1. Al2Ca (space group No. 227), 0.2 at.% excess Al: r2SCAN + dilute-defect thermodynamics (remark: this method missed its lab check on diffusion in compounds; a lower path may exist) total effective activation energy Q for diffusion by Ca_i at 300 °C, sum of interstitial formation and migration terms 6.13 eV